When monoclinic Sr2PdTiO6 [P21/c] is calculated with r²SCAN, the Ti quadrupolar coupling constant CQ (absolute value) is 1.53 MHz and the highest Ti NQR frequency is 0.315 MHz.
We ran r²SCAN on Ca3IrAg [Fmmm] and found that its Ag–Ag nearest-neighbor distance is 2.65 Å and its Ca–Ir nearest-neighbor distance is 2.86 Å.
When Ac6MnSi2S14 [P3] is calculated with r2SCAN+rVV10 shifted to the HSE06 gap, the refractive index at 589 nm (E ⊥ c) is 2.45 and the refractive index along the c axis at 589 nm is 2.44.
We ran r²SCAN on orthorhombic EuMnOSe [Cmc21] and found that its me* is 1.20 m0.
We ran r²SCAN on tetragonal Sc2Ag3Au [P4mm] and found that its bulk modulus B0 is 106 GPa.
We ran r²SCAN on monoclinic Hf2V3Si4 [P21/c] and found that its ε2^inter(0.5 eV) is 53, its ε2^inter(0.75 eV) is 49, its ε2^inter(1 eV) is 36, its ε2^inter(1.25 eV) is 28, its ε2^inter(1.5 eV) is 25 and its ε2^inter(2 eV) is 18.
We ran r²SCAN on cubic Co3InN [Pm-3m] and found that its fractional change in magnetic moment per fractional change in volume is 0.98 and its K is 211 GPa.
When hexagonal CuGe [P63/mmc] is calculated with r²SCAN, the Bader partial charge averaged over Cu sites is -0.08 e and the Bader partial charge averaged over Ge sites is 0.08 e.